Computed values

Compound; Space group; Functional; Result
Ba4GeO; C2/c; r2SCAN; "atomisation energy per atom 3.68 eV per atom; N(EF) 0.13 per eV per atom; γ_band 1.86 mJ/(mol K²)"
Pu₂Ba₃O₅S₂; No. 63; r2SCAN; "atomisation energy per atom 5.77 eV per atom; density 7.02 g cm⁻³"
K4Pu3TiS8; R-3m; r2SCAN+rVV10; "atomisation energy per atom 4.63 eV per atom; density 4.89 g cm⁻³"
BiBa₂; No. 129; r2SCAN+rVV10; atomisation energy per atom 3.34 eV per atom
Ca₃Sr₃Ba; No. 148; r2SCAN; "atomisation energy per atom 1.96 eV per atom; N(EF) 0.44 per eV per atom; γ_band 7.28 mJ/(mol K²); density 2.36 g cm⁻³"
Ba6Ag2O; Pc; r2SCAN; "atomisation energy per atom 3.01 eV per atom; N(EF) 0.62 per eV per atom; γ_band 13.14 mJ/(mol K²); density 4.82 g cm⁻³"
K2CeBiTe4; P2/m; r2SCAN+rVV10; "atomisation energy per atom 3.53 eV per atom; density 5.25 g cm⁻³"
PdBa₈P₂; No. 12; r2SCAN; "atomisation energy per atom 3.09 eV per atom; N(EF) 0.39 per eV per atom; γ_band 10.1 mJ/(mol K²); density 3.76 g cm⁻³"
K5OBr2; P21/m; r2SCAN+rVV10; "atomisation energy per atom 2.67 eV per atom; density 1.93 g cm⁻³"
VMn₃Se₄; No. 35; r2SCAN+rVV10; "atomisation energy per atom 4.06 eV per atom; density 4.48 g cm⁻³"
ordered Ba₀.₅Ca₀.₅Al; No. 12; r2SCAN; "atomisation energy per atom 3.07 eV per atom; N(EF) 0.29 per eV per atom; γ_band 1.38 mJ/(mol K²); density 2.57 g cm⁻³"
PaNa₂GeTe₄; No. 10; r2SCAN+rVV10; "atomisation energy per atom 3.75 eV per atom; density 5.77 g cm⁻³"
Np₂Ba₃O₄N₃; No. 2; r2SCAN; "atomisation energy per atom 5.81 eV per atom; density 7.84 g cm⁻³"
CaNiN (calcium nickel nitride); No. 123; r2SCAN; "atomisation energy per atom 4.58 eV per atom; density 4.21 g cm⁻³"
Re₂NpBa₃N₈; No. 164; r2SCAN; "atomisation energy per atom 5.62 eV per atom; density 7.54 g cm⁻³"
Ca2La3Zn3; Immm; r2SCAN; "atomisation energy per atom 2.75 eV per atom; N(EF) 0.73 per eV per atom; γ_band 13.76 mJ/(mol K²); density 4.80 g cm⁻³"